DFT results

Q: What does LAK give for Sc2SbPO6 in R3m?
A: The hole mass (harmonic mean over directions) is 4.780 m_e.

Q: What does PBEsol give for rhombohedral lithium tantalum niobium oxide (Li2TaNbO6) in R3, No. 146?
A: The hole mass (harmonic mean over directions) is 2.033 m_e.

Q: What does r²SCAN give for orthorhombic InAsO4 in C2221, No. 20 (remark: doubtful)?
A: The hole mass (harmonic mean over directions) is 4.909 m_e.

Task: estimate the r2SCAN-L result for orthorhombic ordered BeS0.5Te0.5 in Pmc21, No. 26.
Answer: hole mass (harmonic mean over directions) 0.466 m_e

In the lab, unstrained ZnS (phase not stated) shows a hole mass of 0.59 m_e.
Task: estimate the PBEsol result for 15R-ZnS (+2.25% shear, axes [1-100] and [11-20]).
Answer: hole mass (harmonic mean over directions) 0.442 m_e, energy relative to the unstrained cell 1.023 meV/atom and shear stress 0.752 GPa

Task: estimate the LDA result for monoclinic ordered Ba3As1.5P0.5 in Cm, No. 8.
Answer: hole mass (harmonic mean over directions) 0.242 m_e

Task: estimate the r2SCAN+rVV10 result for 1T-SnSe2 in P-3m1 (+0.75% biaxial strain in the (10-10) plane).
Answer: hole mass (harmonic mean over directions) 1.062 m_e, energy relative to the unstrained cell 0.502 meV/atom and mean in-plane stress, positive in tension 0.548 GPa

Task: estimate the r²SCAN result for trigonal MgZn5S5Se in P3m1, No. 156.
Answer: hole mass (harmonic mean over directions) 0.467 m_e

Q: What does rev-vdW-DF2 give for W2Mo2Se3Te5 in P3m1 (remark: doubtful: two programs disagree under rev-vdW-DF2)?
A: The hole mass (harmonic mean over directions) is 1.980 m_e.

Q: What does PBEsol give for tetragonal ordered Ba0.75Ca0.25S in P4/mmm, No. 123 (remark: doubtful)?
A: The hole mass (harmonic mean over directions) is 0.553 m_e.

Q: What does r2SCAN+SOC give for PbZrO3 in Amm2 (-0.75% uniaxial strain along [001])?
A: The hole mass (harmonic mean over directions) is 0.609 m_e, the energy relative to the unstrained cell is 0.365 meV/atom and the uniaxial stress, positive in tension is -1.062 GPa.

Q: What does r2SCAN+D3(BJ) give for C14H14Cl2N2O4Pt in C2/c (at 6 GPa) (remark: doubtful)?
A: The hole mass (harmonic mean over directions) is 3.078 m_e.